r2SCAN run on MgSc3ZrN5 (Cm), neutral point defect Vac(N), N-rich finished: formation energy E_f = 3.39 eV
RPBE run on magnesiocoulsonite (MgV2O4), (100) surface plane, slab: large finished: RPBE adsorption energy of H = 0.22 eV